First-principles data

| Formula | Space group | System | Functional | Remark | Total magnetic moment per atom [μ_B/atom] |
|---|---|---|---|---|---|
| NaNpCO5(100) surface | Pmn21 | 7.3 Å thin film | HISS | - | 0.25 |
| Co4NiCu2(11-20) surface | R3m | 4.9 Å thin film | r2SCAN+rVV10 | - | 1.22 |
| VSn3S3Se5 | Pm | - | optPBE-vdW | - | 0.06 |
| MnCo4Ga5(110) surface | P4/mmm | 4.0 Å thin film | LDA | - | 0.65 |
| SrRh2Zn | - | (11-20) thin film, thickness: approx. 11 Å, indexing: ordered cell, substitution: Co for outermost Rh | LDA | - | 0.34 |
| FeCo5Pd2(11-20) surface | P3m1 | 3.8 Å thin film | r²SCAN | - | 1.72 |
| YMnGe(100) surface | P4/nmm | 11.8 Å thin film | HSE06 | - | 1.09 |
| FeCo6Ni2 | - | (001) thin film, thickness: approx. 10 Å, indexing: ordered cell, substitution: Mn for outermost Co | LDA | - | 1.80 |
| Fe2Pd6Au | Fmmm | - | r²SCAN | - | 0.94 |
| MgLa2VO6 | R-3 | - | HISS | - | 0.10 |
| Mn3PtNi4 | Cmmm | - | r²SCAN | - | 1.77 |
| NiAu(110) surface | P4/nmm | 8.0 Å thin film | HSE06 | doubtful: the cells may be in different spin or electronic states, so their differences needn't come from the stated change | 0.47 |
| RhCo8(100) surface | I4/mmm | 3.7 Å thin film | HSE06 | - | 1.92 |
| CoPdNi2 | R3m | - | r²SCAN | - | 0.92 |
| CrMnIrSi(110) surface | F-43m | 4.1 Å thin film | r²SCAN | - | 2.10 |
| Gd2TaNbO8 | P2 | - | BEEF-vdW | - | 1.17 |
| Cr2ZrS4 | - | (001) film, about 11 Å thick (on the ordered crystal's own axes) | HSE06 | - | 1.03 |
| Ti2SnN | - | (11-20) thin film, thickness: approx. 8 Å, indexing: ordered cell, substitution: Ge for outermost Sn | vdW-DF-cx | - | 0.00 |
| GdAu2In(110) surface | Fm-3m | 7.3 Å thin film | HSE06 | - | 1.84 |
| V5MnRu6 | Cmmm | (010) surface, 18.9 Å film | PBEsol | not the ground state | 0.35 |
| NiTaO4 | I41md | - | PBEsol | - | 0.17 |
| Fe4Co3(0001) surface | R-3m | 11.3 Å thin film | HSE06 | - | 2.54 |
| BaFe2H6(10-11) surface | P6/mmm | 9.2 Å thin film | PBEsol | - | 0.54 |
| Ta3Nb2Fe | Cmmm | - | r2SCAN+rVV10 | - | 0.08 |